Simulation summary

Crystal; Symmetry; Case; Functional; Remark; Result
gas-phase ion-pair dissociation e⁻ + PF3 → PF2⁺ + F⁻ + e⁻; -; -; CCSD(T)//ωB97X-D3(BJ); not checked against measurements; Eth (thermochemical, 0 K) 11.12 eV
LaZn2Al2; I4/mmm; r2SCAN structure; r2SCAN with spin–orbit coupling + Boltzmann transport with a constant mean free path; "the same calculation in r2SCAN missed its lab check; a component's sign depends on the scattering that is assumed"; "normal Hall coefficient at 295 K (low field along a, negative for n-type conduction) 7.37 ×10⁻¹⁰ m³/C; initial slope dρ_H/dB of the ordinary Hall resistivity at 295 K for B ∥ c (negative if electron-like) 1.53 ×10⁻¹⁰ m³/C; direction-averaged ordinary low-field Hall coefficient RH at 295 K (negative for electrons) 5.43 ×10⁻¹⁰ m³/C"
Ti_3 cluster on α-cristobalite SiO2(101) with 4.9 single silanols per nm²; -; unreacted with the surface; PBEsol; "the same calculation in r2SCAN+rVV10 missed its lab check; may include a change of the surface itself; rests on an intact structure that is metastable against reacting with the surface; the flat form isn't level"; energy of the heaped or upright form less the flat-lying form 0.80 eV
InGaZnO4 quenched into the amorphous state at 3 K ps⁻¹; -; "In atom (bonded to 5 O; to 6 O without the defect; 2.42 Å from the defect) at an O vacancy (charge 0; the missing O was bonded to 2 In and 1 Ga; nearest metals Ga at 1.5 Å, In at 1.8 Å, In at 2.4 Å, Zn at 3.2 Å and Zn at 3.2 Å)"; r2SCAN; "such values missed their lab check, which had only other elements; a learned potential made the glass"; "¹¹⁵In NQCC (C_Q) 362 MHz; electric field gradient asymmetry parameter 0.26"
single gas-phase pair of neutral Ti and Cd atoms; -; lowest electronic state found, head-on collision, by centre-of-mass energy; scalar-relativistic MP2; not checked against measurements; "distance of closest approach at 1000 eV 0.603 Å; distance of closest approach at 3000 eV 0.4155 Å"
O vacancy near the interface of a-Al2O3 on In2O3(001) in the bixbyite (Ia-3) structure; -; 4.7 Å into the bixbyite In2O3 from interface 1, at a site bonded to 4 In, Fermi level at the VBM of bixbyite In2O3, against O2 molecules; HSE06; "one site in one model; not checked against measurements"; "formation energy for a defect charge of +2 -1.30 eV; formation energy for a defect charge of +1 1.30 eV; formation energy for a defect charge of 0 4.01 eV"
bimolecular gas-phase exchange AlH(CH3)2 + Al(C2H5)3 → AlH(C2H5)(CH3) + Al(C2H5)2(CH3); -; -; ωB97M-V//ωB97X-D3(BJ); not checked against measurements; "enthalpy change of the reaction at 298 K -0.1 kJ/mol; reaction free energy ΔG at 100 °C and 1 bar -7.1 kJ/mol; reaction free energy ΔG at 200 °C and 1 bar -9.2 kJ/mol; reaction free energy ΔG at 300 °C and 1 bar -11.3 kJ/mol; reaction free energy ΔG at 400 °C and 1 bar -13.4 kJ/mol"
gaseous InCl(NEt2)⁻; -; singlet, anion of: chloro(diethylamido)indium; ωB97X-D3(BJ); -; energy of zero-point vibrations 3.762 eV
the reaction CH3I* → CH3* + I* on Si-terminated NiSi2(111); -; -; harmonic transition-state theory on optB88-vdW//rev-vdW-DF2; the same calculation in rev-vdW-DF2 missed its lab check on barriers; "log₁₀ of the forward rate constant kf (s⁻¹) at 200 °C 6.0; log₁₀ of the forward rate constant kf (s⁻¹) at 300 °C 7.0; log₁₀ of the forward rate constant kf (s⁻¹) at 400 °C 7.8; log10(k_rev/s⁻¹) at 300 °C, per site at unit coverages -8.9; log₁₀ of the surface reaction probability per collision from the gas phase at 300 °C -4.4"
Ni; Fm-3m, #225; cadmium impurity atom on the (100) facet, unreconstructed, with the step along [011], on the vicinal (9 -1 1) surface with terraces 11.0 Å wide, one Cd per 7.3 Å of step, with Cd in place of a top-layer Ni atom at the step's foot; PBEsol; converged only to about 0.04 eV; change in work function (Φ − Φ_clean) -0.03 eV
H-passivated Ge(100)-(2×1), each dimer atom bonded to one H; -; reaction Ge-H* + InMe3 → Ge-InMe2* + CH4 (ligand exchange on a hydrogen-ended surface), 1.28 nm² cell; transition-state theory on ωB97M-V//r2SCAN+rVV10; not checked against measurements; "log10 of the surface reaction rate constant in s⁻¹, starting from the adsorbed state, at 300 °C 2.3; log10 of the surface reaction rate constant in s⁻¹, starting from the adsorbed state, at 400 °C 3.8"
β-Si3N4(0001) with 6.0 × 10¹⁴ OH/cm² and 6.0 × 10¹⁴ NH/cm²; -; "etch step (*N)SiF3 + H2O(g) → *NH + SiF3(OH)(g) (H2O breaking the last Si-N back bond; once the site has reacted with 2 HF), 1.50 nm² cell"; r2SCAN+rVV10; "one edge is a state of the slab's back; the surface is metastable, as it has a lower form"; "calculated band gap of the thin slab before the reaction step, including surface states 4.61 eV; calculated E_LUMO − E_HOMO of the reacted thin slab (surface states counted, any gas product removed) 4.64 eV"